AgS2 [Cc]; r²SCAN + spin-orbit coupling; spin-splitting energy ΔE (VB): 33 meV; SOC-induced conduction-band spin splitting: 0.00 meV
RbBa2Cr2F11 [I4/mmm]; r²SCAN+U; Rb 4p electron count per atom (filled states): 6.0; Rb 4p-band center vs. VBM (occupied states): -8.58 eV; Ba 5p electron count per atom (filled states): 5.9; Ba 5p-band center vs. VBM (occupied states): -10.50 eV; Cr 3d electron count per atom (filled states): 3.9; Cr 3d-band center vs. VBM (occupied states): -2.00 eV
K2NbBr6 [I4/mmm]; r²SCAN+rVV10; effective mass of electrons: 1.40 mₑ
Fe2Ni2Cu [C2/m]; DFT (r2SCAN); interband ε2 at 3 eV: 14; interband ε2 at 5 eV: 5.9
MnNi4Pt [Cmmm]; DFT (r2SCAN); on-site magnetic moment m_Mn: 3.71 μB; on-site magnetic moment m_Pt: 0.32 μB
ordered Ba0.8Sr0.2Mg [P4/mmm]; DFT (r2SCAN); reflection dip wavelength λ_dip: 720 nm; reflectivity at the dip: 47 %
NbCo2Ni [R-3m]; DFT (r2SCAN); volume scaling exponent of the magnetic moment: 3.20; bulk modulus (K): 228 GPa
C14H8Mn2MoN12 [P-1]; r²SCAN+rVV10 shifted to the HSE06 gap; real part of the refractive index at 589 nm with the electric field 20° off the b axis: 1.74; refractive index at 589 nm at 14° to the c axis: 1.84; index of refraction at 32° to the a-axis for a wavelength of 589 nm: 1.87